Within PBEsol on rescaled r2SCAN geometries, the He interstitial in cubic CoAl (cobalt aluminide) (space group Pm-3m) (He partial pressure 1 bar, compound phases not considered) (remark: not checked against measurements; run without spin, though r2SCAN would give the crystal moments) is found to have a log10 of the helium solubility (atoms per host atom) at 100 °C of -79.1, a log10 of the helium solubility (atoms per host atom) at 400 °C of -46.6 and a log10 of the helium solubility (atoms per host atom) at 800 °C of -31.5.